First-principles data

Compound, System, Theory, Remark, Result
free-standing (010) slab of monoclinic (P21/c) HfO2 with 6 cation layers, "p(2×1) cell, clean slab", PBEsol on r2SCAN+rVV10 geometries, not checked against measurements, surface energy γ (mean of both faces) 1.5 J m-2; E − E(bulk monoclinic P21/c) 405.1 meV per cation; absolute value of the vacuum-level discontinuity across the film 0.00 eV
a free-standing (001) film of 6 cation layers cut from polar orthorhombic (Pca21) Hf0.5Zr0.5O2, "polar axis c, Hf and Zr in alternate planes, with 1 H2O taken up on each face and 1 × (H⁺ taken off on the positive face and H⁺ added on the negative face) per 26 Å² cell", HSE06 on r2SCAN+rVV10 geometries, not checked against measurements, "surface energy γ (mean of both faces, relative to the crystal and free H2O at 0 K) 0.7 J m-2; formation energy relative to monoclinic P21/c bulk and gas-phase H2O at 0 K 258.5 meV per cation; polymorph energy of the bulk from which the slab was cut, measured from the monoclinic (P21/c) bulk 67.1 meV per cation"
isolated slab with 4 metal-atom layers built from bulk ferroelectric Pca21 ZrO2 in the (010) orientation, "polar axis along c, clean surfaces", r2SCAN on r2SCAN+rVV10 geometries, not checked against measurements, "surface energy γ (mean of both faces) 1.8 J m-2; E − E(bulk monoclinic P21/c) 821.7 meV per cation; polymorph energy of the bulk from which the slab was cut, measured from the monoclinic (P21/c) bulk 50.0 meV per cation; absolute value of the vacuum-level discontinuity across the film 0.00 eV"